[PBE] Y-Pt-Ga compound YPt2Ga2 [I4/mmm, no. 139], under biaxial strain of -3% in the (110) plane: lattice parameter a = 4.229 Å, c-axis length = 10.44 Å, crystal density = 11.05 g/cm^3, average nearest-neighbor distance = 2.623 Å, shortest center-to-vertex distance in the Y coordination polyhedron = 3.103 Å, maximum first-shell Y–neighbour separation r_max = 3.368 Å
[PET-MAD-S 1.6 (machine-learned potential)] WC-type MoN [P-6m2], -1% uniaxial strain along [1-100] (remark: without LO-TO splitting): highest-frequency Γ mode without LO–TO splitting = 399 cm^-1